crystal  symmetry  system  method  remark  principal ¹¹B hyperfine value (smallest in size) [MHz]  principal ¹¹B hyperfine value (middle in size) [MHz]  principal ¹¹B hyperfine value (largest in size) [MHz]  core-polarization part of the isotropic ¹¹B hyperfine coupling [MHz]
BN  F-43m  Mg on B's site next to a vacancy of N, charge +1, spin 1/2, about C3v symmetry, nucleus: B with 4 N at 1.54 to 1.61 Å, 2.37 Å from the atom with the most spin, mean of 6 alike  DFT-HSE06  in a test radical the isotropic part was over 25% off the all-electron value  4.24  4.43  7.34  -0.66
4H-SiC  P63mc  B on C's site next to Mg on Si's site, 4H polytype, charge 0, spin 1/2, on the hexagonal site of Si and the quasi-cubic site of C, about C1 symmetry, nucleus: B with 3 Si at 1.93 Å and 1 Mg at 2.29 Å, part of the defect, 3.6 Å from the atom with the most spin  DFT-HSE06  this charge is never the stable one; in a test radical the isotropic part was over 25% off the all-electron value  0.84  -3.98  -7.46  -2.03